Simulation summary

Q: What does ωB97M-V/SMD//B3LYP-D4 with no outer waters give for the aqueous species CrF2(OH)3(H2O)²⁻ (S = 3/2 state in an octahedral environment)?
A: The Wiberg bond order of the Cr–F bond is 0.36, the smallest Cr–O(hydroxide) Wiberg bond index (WBI) is 0.46, the largest Cr–hydroxide Wiberg bond order is 0.52 and the Wiberg bond index between chromium and the aqua ligand is 0.20.

Task: estimate the ωB97M-V/SMD//B3LYP-D4 with no outer waters result for [CrO3F]⁻ in aqueous solution (singlet, tetrahedral structure).
Answer: Wiberg bond order of the Cr–F bond 0.55 and Wiberg bond index (WBI) of the Cr–oxo bond 1.59

Q: What does ωB97M-V/SMD//B3LYP-D4 with no outer waters give for [CrO2F2] in water (singlet, tetrahedral structure)?
A: The Wiberg bond order of the Cr–F bond is 0.69 and the Wiberg bond index (WBI) of the Cr–oxo bond is 1.92.